DFT results

CdCuZn₂ [P4/mmm, No. 123], same cell size and shape as AgCuZn₂ | hybrid DFT (HSE06) | density of electronic states g(E) within roughly 0.2 eV on either side of the Fermi level: 0.138 states/eV per atom
Ti₄C₃ [I4/mmm, No. 139] | rev-vdW-DF2 | density of electronic states g(E) within roughly 0.2 eV on either side of the Fermi level: 0.380 states/eV per atom
La₂PtPdP₂ [P6̄m2, No. 187], (0001) biaxial strain, ε = -1% | SOGGA | density of electronic states g(E) within roughly 0.2 eV on either side of the Fermi level: 0.422 states/eV per atom | strain energy Es: 3.793 meV/atom | mean in-plane stress σ∥ (positive = tensile): -2.644 GPa
FeB-type hafnium monosilicide [Pnma, No. 62] | DFT (LDA) | density of electronic states g(E) within roughly 0.2 eV on either side of the Fermi level: 0.232 states/eV per atom